At the rev-vdW-DF2 level, the dissociation of Mo(NH$_{3}$)Br* into MoBr* and NH$_{3}$* on Mo/N-terminated β-Mo$_{2}$N(001) shows a transition-state Mo–N bond length for the bond being broken of 2.48 Å, an imaginary frequency of the transition state (magnitude, rigid slab) of 106 cm^-1, a q$_{Bader}$(ads) at the TS of -0.05 e and a ZPE correction to the forward barrier of -0.03 eV.